Calculated properties

1. Li2CdSiS2Se2 (Cc): PBEsol computed Eg 2.0 eV
2. Sn2Ag5 (P-1, #2): PBEsol computed Eg 0.0 eV
3. Ag2S3 (R-3m, #166): r2SCAN+D3(BJ)-ATM+SOC computed Eg 0.0 eV
4. Sb7O5F11 (C2, #5): HSE06 computed Eg 4.8 eV
5. HgCd4Se2Te3 (R3m, #160), at 2 GPa: GAM computed Eg 0.0 eV
6. CH4 (I-43m, #217), at 1 GPa: r²SCAN computed Eg 8.6 eV
7. MnReV6 (Cmmm, #65): PBEsol computed Eg 0.0 eV
8. AgGe2As3 (Cc, #9): HSEsol computed Eg 0.0 eV
9. Lu3ScGe4 (Cm), +1% biaxial strain in the (010) plane: r²SCAN computed Eg 0.0 eV
10. Cs2AuBi (Cmcm), -1.5% biaxial strain in the (100) plane: r²SCAN computed Eg 1.2 eV
11. Mn3CrRe2 (R-3m, #166): HSE12s computed Eg 0.0 eV
12. orthorhombic Bi2S3, +3% biaxial strain in the (100) plane: CAM-B3LYP computed Eg 4.6 eV; vs experiment: unstrained Bi2S3 (Pnma): band gap 1.3 eV (298 K)
13. ZrCo4Cu (F-43m), spins tetrahedral: r²SCAN computed Eg 0.0 eV
14. Ca2HgO2Br2 (C2/m): DD-RSH-CAM computed Eg 5.1 eV
15. LaPdSn2 (Cmcm): BEEF-vdW computed Eg 0.0 eV
16. Nb3TeSe (Cmcm, #63): r2SCAN+D3(BJ) computed Eg 0.0 eV
17. SnRh2Ba (Pmmn, #59): PBEsol+DMFT computed Eg 0.0 eV
18. Pd3AuY2 (P4mm, #99), +0.5% uniaxial strain along [100]: HISS computed Eg 0.0 eV
19. Ag2InAsSe4 (I-4), on the lattice of Ag2InAsTe4: PBEsol computed Eg 0.6 eV
20. AlNiIrMn (Pmmm, #47): PBEsol+SOC computed Eg 0.0 eV
21. PtNO2F6 (Cmmm, #65), -1.6% uniaxial strain along [010]: r2SCAN+D3(BJ) computed Eg 0.0 eV
22. CdZnSnO4 (Pmma), -1% uniaxial strain along [001]: MS2 computed Eg 0.8 eV
23. Hg2SeTe (P-4m2, #115), P-4m2 order with 67% unlike pairs: sX-LDA computed Eg 0.0 eV
24. SnSrOSe2 (P2_12_12_1, #19): HSE06 computed Eg 2.6 eV